Simulation summary

Be3P2 in I-42d, no spin | r2SCAN meta-GGA | formation energy per atom: -0.3 eV per atom
Mn4Ni7Ga4 in P-43m, no. 215 | r2SCAN meta-GGA | formation energy per atom: -0.3 eV per atom
Pb2BrClF2 in P4/nmm, no spin | r2SCAN meta-GGA | formation energy per atom: -1.9 eV per atom
KMnRhS3 in R-3m, no. 166 | r2SCAN meta-GGA | formation energy per atom: -1.0 eV per atom
FeAu(CN)3 in Cm | r2SCAN meta-GGA | formation energy per atom: 0.4 eV per atom
TaMoB4 in P6/mmm, no. 191 | r2SCAN meta-GGA | formation energy per atom: -0.5 eV per atom
Sr3NiH2O3 in P4/mmm, no. 123 | r2SCAN meta-GGA | formation energy per atom: -2.0 eV per atom
InTaS2 in P3m1, no. 156 | r²SCAN+rVV10 | formation energy per atom: -0.9 eV per atom
BaRu2Rh2B4 in P-4, no. 81 | DFT (PBE) | formation energy per atom: -0.3 eV per atom
TcCo2RuP2 in Pmn21, no. 31 | r2SCAN meta-GGA | formation energy per atom: -0.5 eV per atom
Ti2Ni5Pt in Cmcm, no. 63 | DFT (PBE) | formation energy per atom: -0.6 eV per atom
VRhGe in Pnma, no. 62 | r2SCAN meta-GGA | formation energy per atom: -0.5 eV per atom
Tl2NiTe2 in Pbam, no. 55 | r²SCAN+rVV10 | formation energy per atom: -0.3 eV per atom
V2TeI2 in P63/mmc, no. 194 | r2SCAN meta-GGA | formation energy per atom: -0.8 eV per atom
Ti2Co3Si2 in R3m, no. 160 | r2SCAN meta-GGA | formation energy per atom: -0.7 eV per atom
Rh3H8 in Pm-3m, no. 221 | r2SCAN meta-GGA | formation energy per atom: 0.0 eV per atom